First-principles data

* Co8AgPd (C2/m): r2SCAN calculated electronic band gap 0.00 eV
* Mg2Mn5Se2Te5 (R3m): r2SCAN (remark: not the ground state) V/N 30.7 Å³/atom